{"compound": "GaLaOSe2", "space_group": "Aem2", "method": "GGA-PBEsol", "minimum optical phonon frequency ω_min at the Γ point (imaginary modes negative) [cm⁻¹]": -110.0}
{"compound": "Ra4SbP3H4", "space_group": "R3m", "method": "HSE06 hybrid DFT", "remark": "doubtful: it includes the strain energy of another functional's geometry", "enthalpy of formation [eV per atom]": -0.7}
{"compound": "Rh3TiZr2", "space_group": "P4/mmm", "method": "GGA-PBEsol", "enthalpy of formation [eV per atom]": -0.7}
{"compound": "In5GaAs3Bi3", "space_group": "P3m1", "method": "GGA-PBEsol", "bulk modulus [GPa]": 44}
{"compound": "Hg2ZnTe3", "space_group": "I-4m2", "method": "PBEsol+D3(BJ)", "calculated band gap [eV]": 0.0}
{"compound": "GaHgTeI", "space_group": "P3m1", "method": "HSE06+D3", "mean atomic volume [Å³/atom]": 34}
{"compound": "SnV", "space_group": "I4/mmm", "method": "r2SCAN meta-GGA", "room-temperature resistivity [uOhm cm]": 56}
{"compound": "Ga2ScN3", "space_group": "Imm2", "method": "HSE06+BSE", "589 nm refractive index with excitonic contributions included": 2.523}
{"compound": "Al3As2Sb", "space_group": "I-4m2", "method": "DFT-LDA", "calculated band gap [eV]": 1.1}
{"compound": "HfLu2N3", "space_group": "P-3m1", "method": "PET-OMat-S (machine-learned potential)", "minimum optical phonon frequency ω_min at the Γ point (imaginary modes negative) [cm⁻¹]": 99.86}
{"compound": "TiPt3S6Se2", "space_group": "P3m1", "method": "rVV10", "D(E) averaged from about 0.4 eV below to about 0.4 eV above EF [states/eV per atom]": 0.262}
{"compound": "LiICl2", "space_group": "P63/mmc", "method": "HSE06 hybrid DFT", "enthalpy of formation [eV per atom]": -1.0}
{"compound": "RhAgRb2H6", "space_group": "P-3m1", "method": "r²SCAN+D3(BJ)-ATM", "average high-frequency dielectric constant": 3.464, "mean long-wavelength refractive index": 1.861, "ne − no": 0.389}
{"compound": "In2Pt2AgCd", "space_group": "P-4m2", "method": "GGA-PBEsol", "D(E) averaged from about 0.2 eV below to about 0.2 eV above EF [states/eV per atom]": 0.439, "GH [GPa]": 11.24, "Hill-averaged Young's modulus [GPa]": 32.57, "C11 [GPa]": 122.4, "C12 [GPa]": 101.1, "C13 [GPa]": 98.59}
{"compound": "RhMnCaAs2", "space_group": "F222", "method": "SG4", "D(E) averaged from about 0.4 eV below to about 0.4 eV above EF [states/eV per atom]": 0.618}
{"compound": "AuPtCa2P2", "space_group": "P-6m2", "system": "(001) biaxial strain, ε = +4.5%", "method": "PBEsol+SOC", "D(E) averaged from about 0.2 eV below to about 0.2 eV above EF [states/eV per atom]": 0.276}